- LiCaUF₈ (I-4), neutral F vacancy defect (v_F) (2-fold site), 33-atom cell, from the pure elements: SevenNet-0 (machine-learned potential) formation energy 3.40 eV
- V4Cr (R-3m), neutral V vacancy (14-fold site), 35-atom cell, V-rich: vdW-DF2 (remark: doubtful: it includes the strain energy of another functional's geometry) formation energy 2.38 eV
- Cd₅ZnS₂Te₄ (P3m1), neutral Te vacancy defect (v_Te) (site 3 of 4), 48-atom cell, from the pure elements: mBEEF (remark: doubtful: it includes the strain energy of another functional's geometry) formation energy 2.52 eV
- Mg3Zn5S5Te3 (P3m1), neutral Zn vacancy (site 4 of 5), 48-atom cell, from the pure elements: GGA-PBEsol formation energy 2.74 eV
- MgRhCu₂ (P4/mmm), neutral N in an interstitial position (Nᵢ), 32-atom cell, from the pure elements: r²SCAN formation energy 0.50 eV
- Rh3PtGa2 (P2/m), neutral Rh vacancy (12-fold site), 24-atom cell, from the pure elements: r²SCAN formation energy 1.20 eV
- In₂Se (P6₃/mmc), neutral In vacancy defect (v_In), 24-atom cell, In-rich: r2SCAN+SOC formation energy -0.19 eV
- IrAg₂Zn₅ (C2/m), neutral Zn on the Ir site (Zn_Ir), 32-atom cell, from the pure elements: r2SCAN+SOC (remark: doubtful: it includes the strain energy of another functional's geometry) formation energy 1.06 eV